Simulation summary

At the r²SCAN+rVV10 level, iPrOH adsorbed on bare α-quartz SiO2(0001), closed by siloxane bridges (non-dissociative adsorption, θ = 0.70 nm⁻²) shows a total Bader charge summed over the adsorbate atoms, net of nuclear charge of 0.00 e and a ΔE_vac on adsorption of -0.01 eV.

At the r²SCAN+rVV10//rev-vdW-DF2 level, CO adsorbed on Ru(0001) precovered with 4.9 I per nm² (1.02 nm² cell) (remark: the same calculation in rev-vdW-DF2 missed its lab check on clean surfaces) shows an E_ads (negative if bound) of -2.20 eV and an adsorption energy penalty vs. the clean surface (positive = weaker binding) of 0.02 eV.

According to rev-vdW-DF2, WSe2 (tungsten diselenide) (P6_3/mmc) (2H, uniaxial tensile stress along [0001]) (remark: the same calculation in r2SCAN+rVV10 missed its lab check) has an ideal tensile strength (ITS, first local maximum in true stress) of 1.80 GPa.

According to harmonic transition-state theory on rev-vdW-DF2, the elementary step RhCl(CO)2* + AlH2* → Rh(CO)2* + AlH2Cl* on Al/Rh-terminated RhAl(110) (remark: this method missed its lab check on barriers; the saddle is only one stage's, and another may be higher; DFT didn't follow the whole path; the saddle is mainly another motion than the bond's breaking) has a log10 of the forward reaction rate per site in s⁻¹ at unit coverages and 200 °C of 9.0, a log10 of the forward reaction rate per site in s⁻¹ at unit coverages and 300 °C of 9.8, a log10 of the forward reaction rate per site in s⁻¹ at unit coverages and 400 °C of 10.3 and a log10 of the reverse rate coefficient in s⁻¹ per surface site at 300 °C, for unit coverages of the reacting species of -2.6.

At the r2SCAN meta-GGA level, the 59° asymmetrical (-9 3 4)//(7 -1 -16) boundary in C11b-structured WSi2 (remark: not checked against measurements; a lower structure may exist) shows a grain boundary energy per unit area of 2.42 J m⁻².

At the HISS level, N on O's site with added H near the interface of amorphous HfO2 on amorphous InGa3Zn2O8 (6.4 Å into the amorphous InGa3Zn2O8 from interface 1) (remark: one site in one model; shallow levels aren't counted; the passivant doesn't stay bonded at the defect; includes a wider rearrangement of the stack; its depth differs with its charge) shows a thermodynamically stable charge state with E_F at the valence band maximum of amorphous InGa3Zn2O8 of 2 e and a q at E_F = E_CBM of amorphous InGa3Zn2O8 of 0.00 e.

At the r2SCAN meta-GGA level, the Ti_{Ga}–O_{i} complex in beta-gallium(III) oxide (C2/m) (most stable configuration of each charge state) (remark: the pair may not be bound; not checked against measurements) shows an Ω_rel for q = +2 with E_F at the valence-band maximum of 8.7 Å3 and a relaxation volume of the defect with charge +2, electron chemical potential at the CBM of 23.1 Å3.

According to r2SCAN meta-GGA, a Zn atom (bonded to 4 O; 3.62 Å from the defect) at an O vacancy (charge +2; the missing O was bonded to 3 Ga; nearest metals Ga at 2.5 Å, Ga at 2.6 Å, Ga at 2.8 Å, Zn at 3.5 Å and Ga at 3.6 Å) in a-InGaZnO (In:Ga:Zn = 1:2:1) (remark: not checked against measurements; a learned potential made the glass; includes a lasting rearrangement of the glass; without the cell's charged background, about 0.2 eV higher per unit of positive charge; with the core hole its sign may differ) has an initial-state Zn 1s binding energy relative to the average for zinc in the defect-free film of -0.24 eV and an initial-state Zn 1s core-level shift (CLS) from the same atom's binding energy in the pristine structure of 0.07 eV.

According to RPBE//r²SCAN+rVV10, the etch step *CoF + *F → CoF2(g) (the Co is an adatom, and takes F from the terrace) on Co(0001) at a terrace loading of 4.8 F/nm² (simulation cell with a 0.84 nm² cross-section parallel to the surface) (remark: not checked against measurements; the open-shell product is less sure) has a desorption energy of the volatile product of 1.63 eV.

At the ωB97M-V//r²SCAN+rVV10 level, a full inhibitor layer of pentanenitrile (bound by BuCN + H* → C5H10N*) on amorphous HfO2 with 6.7×10¹⁴ OH/cm² (1.19 nm² supercell, coverage of 3.3 molecules/nm²) (remark: r2SCAN+rVV10 missed its lab check on layers' densities and losses; one patch of a glass that a learned potential made; this layer may not form) shows an average ΔE of reaction per molecule of -1.28 eV and a ΔE for re-adding the most weakly bound molecule to the layer of -1.22 eV.

According to TASK on r²SCAN geometries, InP (F-43m) at a substitutional C doping level of 3.1×10²⁰ cm⁻³ (P-site dopant fraction x = 1.56%) (without spin-orbit coupling, r2SCAN+rVV10 cell size and shape kept as before doping, periodically spaced neutral dopants) (remark: not checked against measurements) has a VBM shift upon doping, with host-core alignment of 0.030 eV, a spectral weight retained by the valence band edge of 99 %, a carbon character of the valence band edge of 1.8 %, a dopant-induced CB edge shift (host-core reference) of -0.052 eV, an unfolded weight at the conduction band edge E_c of 95 % and an atom-projected weight of C at the conduction band edge E_C of 2.0 %.

According to HSE06 on r²SCAN geometries, an In atom (neighbours O at 2.06, 2.06, 2.07, 2.08 and 2.58 Å; nearest metal Zn at 3.00 Å; 3.68 Å from the defect) at an O vacancy holding two H (charge +1; as two H on metals; the missing O was bonded to 1 In and 3 Zn; nearest metals Zn at 1.8 Å, Zn at 1.9 Å, Zn at 2.1 Å, In at 2.6 Å and Ga at 3.2 Å) in amorphous In-Ga-Zn oxide (In:Ga:Zn = 1:1:4) (remark: a learned potential made the glass; this form is never the stable one in HSE06) has a l = 0 component of the spin population in the atom's PAW augmentation sphere of -0.001 electrons, a p-orbital spin population in the atom's PAW sphere of 0.000 electrons and a local d spin magnetization in the PAW sphere of 0.001 electrons.